We ran r2SCAN+rVV10 on a trigonal Tm2O2S(0001)/hexagonal MoTe2(0001) stack and found that its ideal work of separation is 0.468 J m-2, its shortest interatomic distance across the interface is 3.55 angstrom and its interface dipole (ID) is 0.247 eV.